Computed values

Formula	Symmetry	Case	Functional	Result
Br3CsMg	P6_3/mmc	neutral Cs vacancy defect, 30-atom simulation cell, with respect to the elemental phases	DFT (r2SCAN)	energy of formation 5.59 eV
Ir4Mg3Zr	P4/mmm	neutral Zr antisite on the Mg site (site 1 of 3), 32-atom simulation cell, with respect to the elemental phases	DFT (PBEsol)	energy of formation -1.93 eV
Ta2Ru5Co	P4/mmm	neutral Co vacancy, 32-atom cell	DFT (PBEsol)	DOS near EF (about ±0.4 eV) 1.133 states/eV per atom
CdZn3S2Se2	R3m	Bi substituting for Zn (next to 4 S), 1 in 12	hybrid DFT (HSE06)	calculated max. energy gap near EF 0.981 eV; calculated energy separation between the highest filled and lowest empty states 0.609 eV; net spin magnetisation per cell 1 μB; largest atomic spin magnetic moment 0.316 μB